Calculated properties

Within r2SCAN+U, Cu2Co3O5 in No. 7 is found to have an energy gain ΔE of the spin-spiral (SS) state vs. the lowest collinear state of 3.4 meV per magnetic atom, a spin rotation per unit length along the spiral propagation direction of 439 ° per nm, a spin-spiral wavelength λ of 8 Å and a canting angle from collinear alignment of the spin spiral's closest spins that rotate relative to each other of 53 deg.